{"formula": "rhombohedral MnPtBr6 (manganese platinum bromide)", "sg": "R-3", "xc": "vdW-DF-cx", "remark": "not the ground state", "net spin moment [μB per atom]": 0.62}
{"formula": "orthorhombic FrMnBr2Cl", "sg": "Cmcm", "xc": "r²SCAN", "remark": "not the ground state", "maximum phonon frequency at Γ (simulation cell) [cm⁻¹]": 258.4, "largest local magnetic moment (spin contribution) [Bohr magnetons]": 4.545, "ΔE_mix vs. P63/mmc FrMnCl3 and P63/mmc FrMnBr3 [meV per atom]": 2.152}
{"formula": "rhombohedral Pb3Zn2Se5 (lead zinc selenide)", "sg": "R3m", "case": "biaxially strained by -1% in the (0001) plane", "xc": "HSE", "calculated band gap Eg [eV]": 1.26}
{"formula": "monoclinic SnGe2Br6", "sg": "C2/m", "xc": "optB88-vdW", "remark": "doubtful: it includes the strain energy of another functional's geometry", "formation energy [eV per atom]": -0.93}